Calculations on a dangling bond of O3≡Si• type near the SiO2/Si0.75Ge0.25(110) interface (Si0.75Ge0.25 strained to Si) (4.3 Å into the amorphous SiO2 from interface 2, total charge 0, reaction: Si• + NH3 → Si-NH2 + H) with RPBE (remark: one path at one site in one model; the bonds that change differ from those named; an end point may not be fully relaxed; not checked against measurements) yield an energy of the transition state relative to the neutral dangling bond alone and NH3 in the gas of 0.95 eV.
With r2SCAN+rVV10, we obtain for a Si dangling bond (backed by three O) near the interface of SiO2 on Si(001) (model 2) (2.6 Å into the amorphous SiO2 from interface 1, total charge 0, reaction: Si• + NH3 → Si-NH2 + H) (remark: one path at one site in one model; the released atom ends up bonded, not free; an end point may not be fully relaxed; a higher saddle may be missing; more than one step, with one saddle converged; not checked against measurements) an energy of the transition state relative to the neutral dangling bond alone and NH3 in the gas of 0.62 eV.